Computed values

formula & symmetry & system & functional & formation energy [eV] \\
\hline
Ge3 V2 Zr3 & P6$_3$/mcm & neutral $\mathrm{Va_{V}}$, 32-atom supercell, referenced to the pure elements & r2SCAN+D3(BJ)-ATM & 2.3 \\